First-principles data

Q: What does r2SCAN+rVV10 give for the reaction HfCp(NMe2)3 → C11H22HfN3* + H* (by C-H scission; HfCp(NMe2)3 = (cyclopentadienyl)tris(dimethylamido)hafnium) at a full inhibitor layer of butylphosphonic acid (bound by BuPO3H2 → PC4H10O3* + ½ H2; 5.4 per nm²) on bare tungsten(110) (in-plane cell area 1.48 nm²) (remark: not checked against measurements; a surface atom is drawn up, over an unknown barrier; from a constrained structure, not a true saddle)?
A: The apparent barrier (transition state vs. separated reactants) is 9.50 eV, the barrier height measured from the adsorbed state is 10.19 eV and the shift of the transition-state energy by the inhibitor, inhibited less uninhibited surface, each at its best site is 12.71 eV.

Task: estimate the RPBE ΔSCF on r2SCAN+rVV10 geometries result for a Cl atom (in Cl3Hf; bonded to Hf, and to Ru of the surface; one of 2 alike) of the adsorbed product of the step HfCl4 → HfCl3* + Cl* on clean (0001) surface of ruthenium (coverage = 0.99/nm2) (remark: not checked against measurements; the product may have lower forms).
Answer: BE(Cl 2p3/2) + Φ(adsorbate-free surface) − BE(Cl 2p3/2, Cl bonded to Hf in HfCl4 gas) -2.02 eV

Q: What does r2SCAN+rVV10 give for polar orthorhombic (Pca21) HfO2 with Nd on 6.25% of the cation sites and compensating vacancies on 1.56% of the O sites ((001) film, +2% epitaxial strain, one Hf30Nd2O63 SQS supercell)?
A: The mean Born charge of neodymium is 4.12 e, the mean Born charge of hafnium is 5.17 e and the mean Born charge of oxygen is -2.59 e.

Q: What does r2SCAN+rVV10 give for polar orthorhombic HfO2 (space group Pca2_1) with 3.12% of the cations replaced by Gd and 3.12% by Nb (stress-free boundary conditions, one quasirandom Hf30GdNbO64 simulation cell, whole-cell polarization switching that swaps polar and spacer layers) (remark: another path to the same state is lower; 4f levels left out)?
A: The VTS per cation is 35.37 Å^3 and the calculated band-gap energy (at the transition state) is 4.0 eV.

Q: What does HSE06 give for the Au_Si defect in 4H-silicon carbide (P63mc) (hexagonal Si site, spin moment 1 μB in charge state -2 and 0 μB in charge state -3)?
A: The configuration-coordinate difference ΔQ between the q = -2 and q = -3 equilibrium geometries is 0.59 amu^½ Å and the largest atomic displacement between the -2 and -3 charge states is 0.05 Å.

Task: estimate the PBE0-D3(BJ)/SMD//B3LYP-D4 result for HF2⁻-induced splitting of VO(OH)2-OVO(OH)2 (V2O5 model cluster) at its V–O bond under aqueous conditions (3 extra explicit H2O, [etchant] = 1 M, incoming ligand coordinates to the metal first) (remark: this method missed its lab check; includes the metal's uptake of water; the metal may hold too few waters; forms with a further bridge, which can be much lower, were left out).
Answer: Gibbs free energy of the product complex relative to the separated reactants at 25 °C -5.5 kJ mol⁻¹

Task: estimate the ωB97M-V//ωB97X-D3(BJ) result for the reaction of HfCl4 with SiH2Cl2 to form Hf(SiHCl2)Cl3 and HCl in the gas phase (remark: not checked against measurements; the saddle lies below the separated products).
Answer: activation enthalpy ΔH‡ at 298 K for the singlet pathway from isolated reactants 193.9 kJ mol⁻¹

Task: estimate the HSE06 result for interstitial Na in diamond-cubic Ge (Fd-3m) (in the lowest form on its migration path) (remark: the same calculation in r2SCAN missed its lab check).
Answer: principal value of the isotropic elastic dipole tensor, P, for q = +1 and EF = E_VBM (positive = expansive) 7.8 eV